Co2Ni3Cu2 [I4mm] | PET-OMat-S (machine-learned potential) | elastic constant C44 111.1 GPa | Poisson's ratio (Hill) 0.304 | longitudinal sound speed in the polycrystalline material 5.627 km/s | polycrystalline shear wave velocity 2.988 km/s | Debye temperature from elastic constants 446.1 K
UCuPO [P4/nmm], (100) surface, 3.7 Å film | DFT (r2SCAN) | D(E) averaged from about 0.2 eV below to about 0.2 eV above EF 0.629 states/eV per atom | spin polarisation near the Fermi level 93.28 % | max. atomic spin moment ms 2.031 Bohr magnetons